Computed values

Task: estimate the r2SCAN result for tetragonal KCO (I4/mmm).
Answer: heat of formation -0.93 eV/atom

Q: What does r2SCAN give for tetragonal Hf3Co2Zn (P4/mmm)?
A: The heat of formation is -0.34 eV/atom.

Task: estimate the r2SCAN+rVV10 result for monoclinic C14H8CdN4O4 (P21/c).
Answer: heat of formation -0.25 eV/atom

Task: estimate the r2SCAN result for monoclinic CuCrHfS4 (P2).
Answer: heat of formation -1.17 eV/atom

Q: What does r2SCAN give for monoclinic LiSrC3O3N3 (C2/c)?
A: The heat of formation is -1.31 eV/atom.

Q: What does r2SCAN give for triclinic BaLaF6 (P-1)?
A: The heat of formation is -3.77 eV/atom.

Q: What does r2SCAN give for tetragonal Y5Ag4Ga (P4/mmm)?
A: The heat of formation is -0.39 eV/atom.

Task: estimate the r2SCAN result for hexagonal V4C2SbS (P-6m2).
Answer: heat of formation -0.61 eV/atom

Task: estimate the r2SCAN result for orthorhombic MgCuAl (Cmcm).
Answer: heat of formation -0.16 eV/atom

Q: What does r2SCAN give for hexagonal GeNb3Se6 (P63/mcm)?
A: The heat of formation is -0.88 eV/atom.

Q: What does r2SCAN give for tetragonal Na2PrDyO4 (I-4m2)?
A: The heat of formation is -2.93 eV/atom.

Q: What does r2SCAN+U give for monoclinic ErCu(TeO3)2Br (P21/c)?
A: The heat of formation is -1.78 eV/atom.

Q: What does r2SCAN give for orthorhombic CoPt4Cu2 (Cmmm)?
A: The heat of formation is -0.08 eV/atom.

Q: What does r2SCAN give for tetragonal WNi5Cu2 (I4/mmm)?
A: The heat of formation is -0.01 eV/atom.

Task: estimate the r2SCAN+U result for triclinic AgNi2TeO6 (P1).
Answer: heat of formation -1.00 eV/atom

Task: estimate the r2SCAN result for YNi2Ga3 (P6/mmm).
Answer: heat of formation -0.60 eV/atom

Task: estimate the r2SCAN result for orthorhombic Sc5Pt2Au (Pbam).
Answer: heat of formation -0.90 eV/atom

Q: What does r2SCAN give for monoclinic K2Hg2TeO6 (C2/m)?
A: The heat of formation is -1.10 eV/atom.

Q: What does r2SCAN+rVV10 give for tetragonal Cs2TlMg2Br7 (I4/mmm)?
A: The heat of formation is -1.70 eV/atom.

Q: What does r2SCAN give for cubic Ba4Sb6O19 (I23)?
A: The heat of formation is -2.15 eV/atom.

Task: estimate the r2SCAN+U+rVV10 result for monoclinic RbCdFe2Br8 (C2/m).
Answer: heat of formation -0.95 eV/atom

Task: estimate the r2SCAN result for rhombohedral Y3ZrFe8 (R3m).
Answer: heat of formation -0.02 eV/atom

Task: estimate the r2SCAN+U+rVV10 result for orthorhombic NaAg2CuCl5 (Cmc21).
Answer: heat of formation -0.89 eV/atom

Experiment gives La2WO6 (phase not stated) a formation enthalpy of -2807 kJ/mol.
Task: estimate the r2SCAN result for orthorhombic La2WO6 (P212121).
Answer: heat of formation -3.26 eV/atom

Task: estimate the r2SCAN result for tetragonal Ba2Au3Al4Si (P-4m2).
Answer: heat of formation -0.56 eV/atom

Task: estimate the r2SCAN result for tetragonal MgCuIn4 (I4/mcm).
Answer: heat of formation -0.05 eV/atom

Task: estimate the r2SCAN result for TaMnRuPt (Pmmm).
Answer: heat of formation -0.51 eV/atom

Q: What does r2SCAN give for orthorhombic La3Pt2Au3 (Cmcm)?
A: The heat of formation is -1.02 eV/atom.

Q: What does r2SCAN give for monoclinic Au4GaAl (P21/c)?
A: The heat of formation is -0.18 eV/atom.

Q: What does r2SCAN+rVV10 give for C20H10Br2N2 (C2/c)?
A: The heat of formation is 0.06 eV/atom.

Q: What does r2SCAN give for NiRh4CuGa2 (P4/mmm)?
A: The heat of formation is -0.41 eV/atom.

Task: estimate the r2SCAN result for tetragonal NiPdGe (P4/nmm).
Answer: heat of formation -0.44 eV/atom